| Formula | Space group | System | Theory | Remark | Substitutional energy [eV] |
|---|---|---|---|---|---|
| MgNi4S8 | R-3m | Cu substituting for Ni (site 2 of 2), 1 in 8 | PBE | - | 0.6 |
| RuCuAl3 | I4mm | Sn-on-Al substitution (next to 2 Al, 4 Cu and 4 Ru), 1 in 15 | optB88-vdW | doubtful: it includes the strain energy of another functional's geometry | 1.7 |
| Ca2HfZrS6 | R3 | Se-on-S substitution (site 2 of 2), 1 in 18 | MACE-MPA-0 (machine-learned potential) | - | 0.3 |
| TaNbW2S8 | - | I-on-S substitution (next to 1 Nb, 1 Ta and 1 W) in a sheet, 1 in 24 | PBE | - | 0.6 |
| zinc-blende BeSe | F-43m | Te substituting for Se, 1 in 27 | PBEsol | - | 1.2 |
| SnSi2Ge3 | P3m1 | Bi-on-Ge substitution (next to 4 Si), 1 in 12 | PBEsol | doubtful: it includes the strain energy of another functional's geometry | 1.1 |
| NiCuAl | I4mm | Ga-on-Al substitution, 1 in 9 | PBEsol | - | 0.4 |
| Sr3LaSi8 | R32 | Ge-on-Si substitution (site 1 of 2), 1 in 16 | PBE | - | -0.1 |
| antimony selenide iodide (SbSeI) | Pnma | Bi-on-Se substitution, 1 in 8 | MACE-MPA-0+D3(BJ) (machine-learned potential) | - | 1.0 |
| WMoSeTe3 | P3m1 | S substituting for Se, 1 in 4 | PET-OMAD-S (machine-learned potential) | doubtful: it includes the strain energy of another functional's geometry | -0.2 |
| ZrMoS4 | P-6m2 | Bi-on-Mo substitution, 1 in 4 | MS2 | doubtful: it includes the strain energy of another functional's geometry | 3.5 |
| InGaO3 | P1 | Hg-on-Ga substitution (4-fold site), 1 in 6 | PET-OMat-S+D3(BJ) (machine-learned potential) | - | 4.9 |
| WMoSe4 | P-3m1 | Sc-on-W substitution, 1 in 6 | PBE+D3(BJ) | - | -0.5 |
| TaNbO5 | P2/m | W-on-Nb substitution, 1 in 4 | PBEsol | doubtful | 2.3 |
| InSbSTe2 | R3m | As-on-Te substitution (6-fold site), 1 in 14 | r²SCAN+D4 | doubtful: the cells may differ in a second way, such as a distortion that only some of them made, so their differences needn't come from the stated change | 0.5 |
| GeSi9 | R3m | P-on-Si substitution (site 9 of 9), 1 in 36 | PET-OMat-S (machine-learned potential) | - | 0.1 |